formula  symmetry  system  theory  binding energy from the Fermi level [eV]  binding energy shift [eV]  initial state part of the shift [eV]  screening part of the shift [eV]
Nb$_{3}$Se$_{4}$ (niobium selenide)  P6$_{3}$/m  niobium 3d core state, reference: niobium, in space group 229  r2SCAN meta-GGA  203.30  1.00  1.08  -0.08